First-principles data

Compound, Case, Functional, Remark, Result
"originally adsorbate-free NiSi(010) (space group setting Pnma, shortest cell edge b) after an uptake of 3.5 H atoms/nm²", "reaction 1/2 H2(g) → H(surface), surface unit cell of 1.13 nm²", RPBE//r²SCAN+rVV10, not checked against measurements; the starting surface has a lower form, "average reaction energy from zero to this coverage -0.44 eV; incremental reaction energy, averaged from 0.9 per nm² up to this coverage -0.43 eV"
the aqueous equilibrium [WO2(OH)2(H2O)2] + HF ⇌ [WO2F(OH)(H2O)2] + H2O, -, ωB97M-V/C-PCM//B3LYP-D4 with no outer waters, "not checked against measurements, and ωB97M-V/SMD's mean absolute error on binding constants is 8.1 log units", log Keq at 25 °C 6.9